{"compound": "CeCr2IO8", "space_group": "Cmmm", "method": "r2SCAN meta-GGA", "5d-projected electron count per Ce site in the occupied bands": 1.3, "Ce 5d-band center vs. EF (occupied states) [eV]": -4.43, "4f-projected electron count per Ce site in the occupied bands": 0.9, "Ce 4f-band center vs. EF (occupied states) [eV]": -2.36, "3d-projected electron count per Cr site in the occupied bands": 4.0, "Cr 3d-band center vs. EF (occupied states) [eV]": -2.38}
{"compound": "Ba2In3Ga4Al", "space_group": "P-4m2", "method": "r2SCAN meta-GGA", "hyperbolic bandwidth [eV]": 0.08, "mean interband ε″ (800–2500 nm)": 28}
{"compound": "La2Ni2Ga", "space_group": "Cmmm", "method": "r2SCAN meta-GGA", "hyperbolic bandwidth [eV]": 0.00, "mean interband ε″ (800–2500 nm)": 40}
{"compound": "Sc3Te4", "space_group": "R3m", "method": "r2SCAN+rVV10", "unscreened Drude ħω_p [eV]": 2.13, "unscreened plasma energy (minimum over polarisation directions) [eV]": 0.18, "lowest plasmon frequency [eV]": 16.35, "interband absorption edge [eV]": 0.42, "solar absorptance αs (opaque) [%]": 66, "visible transmittance T_vis at a film thickness of 10 nm [%]": 39}
{"compound": "SrCdB2O5", "space_group": "C2/c", "method": "r2SCAN meta-GGA", "Pugh's ductility index (B/G)": 2.53, "longitudinal wave speed cL [km/s]": 5.52, "transverse elastic wave velocity vt [km/s]": 2.81, "mean sound speed [km/s]": 3.15, "Debye temperature [K]": 411, "minimal lattice thermal conductivity (k_min) [W/mK]": 1.2}
{"compound": "Y2ZrSb3", "space_group": "I4/mmm", "method": "r2SCAN+rVV10", "enthalpy of formation [eV per atom]": -1.15}
{"compound": "beta-LiUO2(AsO4)", "method": "r2SCAN meta-GGA", "4p-projected electron count per As site in the occupied bands": 1.1, "VBM-referenced center of mass of the occupied As 4p partial DOS [eV]": -4.60, "2p-projected electron count per O site in the occupied bands": 4.7, "VBM-referenced center of mass of the occupied O 2p partial DOS [eV]": -2.20}
{"compound": "La2Ni2Ge3", "space_group": "Cmcm", "method": "r2SCAN meta-GGA", "5d-projected local density of states at the Fermi level per eV per lanthanum atom": 0.47, "4f-projected local density of states at the Fermi level per eV per lanthanum atom": 0.051, "3d-projected local density of states at the Fermi level per eV per nickel atom": 0.52, "4s-projected local density of states at the Fermi level per eV per germanium atom": 0.013, "4p-projected local density of states at the Fermi level per eV per germanium atom": 0.23}
{"compound": "ordered Sr0.5Ca0.5MgSn", "space_group": "P-3m1", "method": "r2SCAN meta-GGA", "unscreened Drude ħω_p [eV]": 2.08, "lowest plasmon frequency [eV]": 11.62, "interband absorption edge [eV]": 0.54, "solar absorptance αs (opaque) [%]": 52, "visible transmittance T_vis at a film thickness of 10 nm [%]": 17, "hyperbolic bandwidth [eV]": 0.00}
{"compound": "Ba3PtAg", "space_group": "Cmmm", "method": "r2SCAN meta-GGA", "atomic volume [Å³/atom]": 40.7}
{"compound": "Ra2MnB6O12", "space_group": "R-3", "method": "r2SCAN+U", "average Ra Bader charge [e]": 1.72, "average Mn Bader charge [e]": 1.60, "average B Bader charge [e]": 2.41, "average O Bader charge [e]": -1.62}
{"compound": "VP2O7", "space_group": "Fdd2", "method": "r2SCAN+U", "largest local spin moment inside an integration sphere [μ_B]": 0.72, "mean spin splitting ⟨ΔEs⟩ of the filled bands (topmost 1 eV) [eV]": 0.001, "average spin splitting in the lowest 1 eV of unoccupied states [eV]": 0.004, "stabilization energy of the best altermagnetic state over the best competing magnetic state [meV per magnetic atom]": 0.3}